Calculations on Cl-doped Σ13 (431)[1̄11] symmetric tilt grain boundary in fcc Cu (solute concentration at the boundary of 1 atom/0.98 nm²) with DFT (r2SCAN) (remark: not checked against measurements) yield an E_seg^FS (substitutional site in bulk Cu → as-cleaved surface site, negative = bound) of -4.09 eV.